First-principles data

Compound & Symmetry & System & experiment & Method & Remark & Formation energy per atom [eV/atom] \\
\hline
C5H5NS3 & P-1 & - & - & HSE06+D3(BJ) & doubtful: it includes the strain energy of another functional's geometry & 0.03 \\
YTeF & P6$_{3}$/mmc & - & - & r2SCAN meta-GGA & - & -2.86 \\
SnMoSSe$_{3}$ & Pm & - & - & rVV10 & - & -0.36 \\
Ta4Ru2CoCu & Amm2 & - & - & DFT (PBEsol) & - & -0.12 \\
MoPt2Se3Te3 & P3m1 & - & - & mBEEF & doubtful: it includes the strain energy of another functional's geometry & -0.27 \\
AgCu$_{2}$MnSe$_{4}$ & Aem2 & - & - & DFT (PBEsol) & - & -0.14 \\
Hf$_{2}$TaPtSi$_{4}$ & Pmm2 & - & - & r2SCAN meta-GGA & - & -0.38 \\
Mn$_{2}$Co$_{3}$Al & Cmmm & - & - & DFT (PBEsol) & - & -0.22 \\
TiTaNb & P3m1 & - & - & HSE06 hybrid DFT & doubtful: it includes the strain energy of another functional's geometry & 0.04 \\
Mn$_{2}$SnSe$_{4}$ & I$\bar{4}$2m & - & - & PET-OMat-S (machine-learned potential) & doubtful: it relaxed to a cell whose proportions differ from the given one's by over 8% & -0.39 \\
MoAu3Te4 & P-43m & - & - & MACE-MPA-0 (machine-learned potential) & - & -0.07 \\
LuRu$_{2}$GeC & Cmcm & - & - & r2SCAN meta-GGA & doubtful: it includes the strain energy of another functional's geometry & -0.52 \\
Zr3NbAl2C2 & P-3m1 & P-3m1 order with 17% unlike pairs & - & DFT (PBEsol) & - & -0.68 \\
B2 MgLa & - & - & formation enthalpy -4.3 kcal/mol (298 K) & DFT-LDA & - & -0.08 \\
Hg3Mg2Te5 & R-3m & - & - & DFT (PBEsol) & - & -0.31 \\
W$_{2}$Fe$_{3}$As & P6$_{3}$/mmc & - & - & PET-OMat-S (machine-learned potential) & - & -0.01 \\